First-principles data

As2BiGa3 (I-4m2, #119), (100) slab, film 8.5 angstroms in thickness by DFT (r2SCAN) => conduction band minimum below the vacuum level 4.0 eV
Nb2S5 (C2, #5), (100) slab, film 11.7 angstroms in thickness by DFT (r2SCAN) => conduction band minimum below the vacuum level 5.7 eV
wurtzite MgTe (P63mc), (10-10) surface, 8.0 Å film by DFT (LDA) => conduction band minimum below the vacuum level 3.7 eV
ZrSn3Se8 (P-3m1), sheet, 2 layers by r2SCAN+D3(BJ) => conduction band minimum below the vacuum level 5.8 eV
ordered Sb2Se1.5S1.5, two-dimensional (2D) nanosheet by DFT (LDA) (remark: doubtful) => conduction band minimum below the vacuum level 4.6 eV
ordered AlAs0.5P0.5 (P3m1, #156), (11-20) slab, film 7.8 angstroms in thickness by HSE06@PBE => conduction band minimum below the vacuum level 3.6 eV
alpha-cristobalite O2Si, (100) slab, film 10.0 angstroms in thickness by SCAN => conduction band minimum below the vacuum level 5.1 eV; vs experiment: O2Si (amorphous): electron affinity 0.9 eV (298 K)
hexagonal diamond Si, (10-10) slab, 13.3 Å thick hydrogen-passivated film by DFT (PBE) => conduction band minimum below the vacuum level 3.8 eV
ordered CuIn0.5Al0.5O2 (P-3m1, #164), (10-10) slab, film 13.3 angstroms in thickness by hybrid DFT (HSE06) => conduction band minimum below the vacuum level 4.0 eV
SrSbBr (Fdd2), (100) surface, 4.9 Å film by DFT (PBEsol) (remark: doubtful: the cells may differ in a second way, such as a distortion that only some of them made, so their differences needn't come from the stated change) => conduction band minimum below the vacuum level 3.7 eV
AsSbCl3I3, sheet by MS2 (remark: doubtful) => conduction band minimum below the vacuum level 3.9 eV
beta-PbO (Pbcm), sheet, 2 layers by PBE+D3(BJ) => conduction band minimum below the vacuum level 2.3 eV